First-principles data

V-doped 3C-SiC (F-43m) with 3.12% of the Si sites substituted (1.5×10²¹ cm⁻³), non-SOC calculation, ordered array of charge-neutral dopants, undoped r2SCAN cell parameters, dopant point group -42m by LAK on r2SCAN geometries (remark: not checked against measurements; another form is close in energy, and other methods may prefer it) => net magnetic moment per dopant 1 μ_B, atom-resolved magnetic moment M(V) 0.99 μ_B, magnetic moment on the nearest neighbors of V -0.09 μ_B
Zn-doped 4H-SiC (P6₃mc, 1.56% of Si sites substituted, 7.6×10²⁰ cm⁻³), neutral dopants periodically arranged on hexagonal sites (4 C neighbors, symmetry 3m), undoped lattice constants from r2SCAN, SOC omitted by LAK on r2SCAN geometries (remark: not checked against measurements; another form is close in energy, and other methods may prefer it) => net magnetic moment per dopant 2 μ_B, atom-resolved magnetic moment M(Zn) 0.18 μ_B, magnetic moment on the nearest neighbors of Zn 0.65 μ_B
carbon-doped cubic BN (space group F-43m), 1.56% N-site substitution, 1.3×10²¹ cm⁻³, non-SOC calculation, ordered array of charge-neutral dopants, undoped r2SCAN cell parameters, dopant point group 3m by HSE06 on r2SCAN geometries (remark: not checked against measurements; another form is close in energy, and other methods may prefer it) => net magnetic moment per dopant 1 μ_B, atom-resolved magnetic moment M(C) 0.25 μ_B, magnetic moment on the nearest neighbors of C 0.12 μ_B
ZnSe (F-43m) with 6.25% of the Zn atoms replaced by Ga (1.4×10²¹ cm⁻³), neutral dopants in a periodic supercell, undoped r2SCAN lattice parameters, without SOC by LAK on r2SCAN geometries (remark: not checked against measurements; its carriers are neither clearly free nor bound) => net magnetic moment per dopant 0.96 μ_B, atom-resolved magnetic moment M(Ga) 0.29 μ_B, magnetic moment on the nearest neighbors of Ga 0.34 μ_B